α-cristobalite SiO₂(101) surface with 4.9 single silanol groups per nm², band of the bend of CH bonded to two C and Ru (mixed with the C-C stretch of CH bonded to two C and Ru; the 3rd highest in wavenumber of 5 such; 2 modes per cell) at the reacting site before the step O-Ru(C5H5)* + HCOOH → O-Ru(O2CH)* + CpH (earlier: RuCp2 binds at O-H and loses Cp as CpH), slab model with a cell area of 1.6 nm² | DFT-PBEsol (remark: not checked against measurements) | surface-normal component of the infrared intensity per cell: 5.3 km/mol
Si(001)-2×1 with adsorbed H on all spectator sites, band of the umbrella of SiH3 bonded to C (one mode per cell) at the reacting site after the step Si2H6(g) → SiH3* + SiH3* (at the two atoms of one dimer (bare Si and bare C)), slab model with a cell area of 2.4 nm² | rev-vdW-DF2 (remark: not checked against measurements; the product may have lower forms) | surface-normal component of the infrared intensity per cell: 49 km/mol